{"formula": "InGaZnO4 in a low-density amorphous state at 5.24 g/cm³", "case": "Zn atom (bonded to 4 O; 3.53 Å from the defect) at an O vacancy holding two H (charge 0; as two H on metals; the missing O was bonded to 2 In and 2 Zn; nearest metals In at 1.9 Å, In at 2.2 Å, Zn at 2.3 Å, Zn at 2.3 Å and Ga at 3.4 Å)", "xc": "r2SCAN", "remark": "such values missed their lab check; a learned potential made the glass", "QCC C_Q for Zn-67 [MHz]": -37.9, "quadrupolar asymmetry parameter η_Q": 0.36}